{"formula": "orthorhombic SrLaAuTe₃", "sg": "Cmcm", "case": "197Au Mössbauer spectrum", "xc": "r²SCAN+rVV10", "quadrupolar splitting for Au [mm/s]": -0.81, "EFG Vzz (Au) [×10²¹ V/m²]": -6.81, "asymmetry parameter η of the Au EFG tensor": 0.88}
{"formula": "hexagonal cobalt carbodiimide", "sg": "P6₃/mmc", "case": "T = 300 K", "xc": "r²SCAN", "median mean free path of heat carriers [nm]": 18, "median speed of heat-carrying phonons [km/s]": 3.2, "median τph (heat carriers) [ps]": 4.6}